First-principles data

1. methyl-functionalized amorphous SiO2 (model of SiOCH) with 2.8 Si-CH3/nm² and 1.4 OH/nm², reaction C6H15OSi* + H* → C6H16OSi at a full inhibitor layer of (tert-butyl)(dimethylamino)dimethylsilane (bound by SiMe2(tBu)(NMe2) + H* → SiC6H15* + C2H7N; 0.7 per nm²), lateral cell area: 1.45 nm²: HSE06-D3(BJ)//r2SCAN+rVV10 (remark: r2SCAN+rVV10 missed its lab check on layers' densities and losses; from a constrained structure, not a true saddle; one patch of a glass that a learned potential made; the products lie above the transition state; the saddle may be that of another motion; the slab may have a lower form) activation barrier 5.90 eV
2. amorphous InGaZnO4, O atom (bonded to 2 In and 1 Ga; 3.24 Å from the defect) at an O vacancy (charge +2; the missing O was bonded to 2 In and 1 Ga; nearest metals In at 2.3 Å, Ga at 2.9 Å, In at 3.0 Å, Ga at 3.7 Å and Ga at 3.8 Å): HSE06 on r2SCAN geometries (remark: such values missed their lab check; a learned potential made the glass) quadrupole coupling C_Q of ¹⁷O 4.58 MHz
3. monoclinic HfO2, H(i)-F(i), μ_tot(q = +1) = 1 μB, μ_tot(q = 0) = 0 μB: DFT-r2SCAN (remark: such energies were too low in their lab check) vertical emission energy if radiative (electron capture at charge +1) 2.75 eV
4. Si(001) 2x1 (rest of the surface covered with H), reaction F* + H* → HF(g) (recombinative desorption) at the two atoms of one dimer (Si-F and Si-H), periodic cell with a 2.36 nm² cross section: rev-vdW-DF2//r2SCAN+rVV10 (remark: r2SCAN+rVV10 missed its lab check on barriers; the saddle may be that of another motion) activation barrier 2.67 eV, reverse barrier (from the adsorbed products) 0.00 eV, overall barrier (largest rise from any state to a later one, desorption included) 2.95 eV
5. EtOH adsorbed on Ru(0001), with a quarter layer of O in hcp hollows (2×2), non-dissociative adsorption, θ = 0.99 nm⁻²: r2SCAN+rVV10 shortest bond from adsorbate O to surface Ru 2.21 Å, shortest hydrogen bond (O-H···O, from the adsorbate's H to the acceptor) 2.20 Å, largest change in C-O bond length on adsorption 0.027 Å, largest change in O-H bond length on adsorption 0.010 Å
6. gas-phase dissociative ionization e⁻ + SiH3(CH2SiMe3) → SiH3 + CH2SiMe3⁺ (rearranged) + 2 e⁻: ωB97M-V//ωB97X-D3(BJ) (remark: not checked against measurements) thermochemical threshold energy at 0 K 10.16 eV
7. bare Mo(110) surface, reaction [C6H5N]H* + Mo(NtBu)2(NMe2)2 → [C6H5N]Mo(NtBu)2(NMe2)* + HNMe2 (Mo(NtBu)2(NMe2)2 = bis(tert-butylimido)bis(dimethylamido)molybdenum) at a full inhibitor layer of aniline (bound by aniline → C6H6N* + ½ H2; 2.6 per nm²), 1.54 nm² supercell, gas pressure 10 Pa: transition-state theory on optB88-vdW//r2SCAN+rVV10 (remark: not checked against measurements; from a constrained structure, not a true saddle; with estimated vibrations) log10 of the net rate per site in s⁻¹, ignoring competing reactions (150 °C) -12.8, log10 of the net rate per site in s⁻¹, ignoring competing reactions (250 °C) -11.6, log10 of the net rate per site in s⁻¹, ignoring competing reactions (350 °C) -10.7